Computed values

Crystal  Symmetry  Case  Method  Remark  Result
TiPt2S3Se3  P3m1  -  rev-vdW-DF2  -  density of states within about 0.2 eV of the Fermi level 0.179 states/eV per atom
1T-PtSe2  P-3m1  +1% biaxial strain in the (0001) plane  LDA  -  density of states within about 0.2 eV of the Fermi level 0.251 states/eV per atom; mean Fermi velocity 4.916 10⁵ m/s
MnVAs<sub>2</sub>Br<sub>2</sub>  No. 6  at 1.5 GPa  LDA  -  density of states within about 0.2 eV of the Fermi level 0.827 states/eV per atom; spin polarisation near the Fermi level -23.52 %; largest spin moment on one atom 2.283 μB
scandium antimonide  No. 194  -  PBEsol  doubtful  density of states within about 0.2 eV of the Fermi level 0.112 states/eV per atom